compound, system, theory, remark, result
"freestanding HfO2 membrane with (210) faces and 5 cation layers, derived from the antipolar orthorhombic Pbca polymorph", "orientation given in the axes of a 10.0 × 5.2 × 5.0 Å cell, both faces clean", r²SCAN+rVV10, not checked against measurements; the k-mesh can miss a band edge, ionisation energy I measured to the upper of the slab's two vacuum levels 5.51 eV; IP (surface with the lower vacuum level) 5.43 eV; EEA on the high-vacuum-level side of the film 1.77 eV; electron affinity relative to the lower of the film's two vacuum levels 1.68 eV; calculated Eg (counting any surface states) 3.75 eV
isolated slab with 8 metal-atom layers built from bulk P21/c ZrO2 in the (110) orientation, each surface carrying 3 added H2O per 39 Å², one-shot HSE06 on r²SCAN+rVV10 orbitals and geometries, not checked against measurements; sensitive to the arrangement of H; the k-mesh can miss a band edge, VBM depth below the mean vacuum level of the two faces 7.00 eV; electron affinity averaged over both surfaces 1.50 eV; calculated Eg (counting any surface states) 5.50 eV